Computed values

HSE06 gives monoclinic Tl2RuCl2Br4 [C2/m] (-0.75% (010) biaxial strain) a magnetic moment per atom of 0.22 μ_B/atom. BEEF-vdW predicts that Y$_{2}$ScNi$_{9}$ [R$\bar{3}$m] (at 3 GPa) (remark: doubtful: the run may have ended in a false, metastable or unconverged electronic or spin state) has a magnetic moment per atom of 0.00 μ_B/atom. PBEsol+SOC gives BaMn$_{2}$Sn$_{2}$ [I4/mmm] a magnetic moment per atom of 0.00 μ_B/atom. r²SCAN predicts that Co$_{4}$Pd$_{3}$Fe$_{2}$ [C2/m] has a magnetic moment per atom of 1.63 μ_B/atom. HSE06 predicts that Cs$_{2}$RbVOF$_{5}$ [I4mm] has a magnetic moment per atom of 0.10 μ_B/atom. HSE06 predicts that Fe$_{2}$PtAl$_{3}$ [P4/mmm] has a magnetic moment per atom of 0.02 μ_B/atom. LDA gives Co$_{4}$Fe$_{3}$Ni [P$\bar{4}$m2] (at 3 GPa) (remark: doubtful) a magnetic moment per atom of 0.69 μ_B/atom. AM05+SOC gives Sc$_{2}$CrPt$_{9}$ [P4/mmm] a magnetic moment per atom of 0.19 μ_B/atom. AM05 predicts that CoNi$_{2}$Ga [P4/mmm] (-1% biaxial strain in the (001) plane) has a magnetic moment per atom of 0.45 μ_B/atom. WC predicts that L12 Fe$_{3}$Ga (+1.5% uniaxial strain along [111]) has a magnetic moment per atom of 1.75 μ_B/atom. PBEsol predicts that V6Pt7 [R-3m] has a magnetic moment per atom of 0.27 μ_B/atom. BEEF-vdW gives CoNiZnO$_{4}$ [Imma] (at 5 GPa) a magnetic moment per atom of 0.14 μ_B/atom. PBEsol gives Ti$_{2}$Hf$_{2}$O$_{7}$ [C2/m] (remark: doubtful: it relaxed to a cell whose proportions differ from the given one's by over 8%) a magnetic moment per atom of 0.18 μ_B/atom. GAM predicts that TiScBr$_{6}$ [R$\bar{3}$] has a magnetic moment per atom of 0.12 μ_B/atom. r²SCAN predicts that Gd2SbO2 [I4/mmm] has a magnetic moment per atom of 2.80 μ_B/atom. LDA gives ZrTiMn$_{2}$Co$_{2}$ [P$\bar{4}$m2] a magnetic moment per atom of 0.17 μ_B/atom.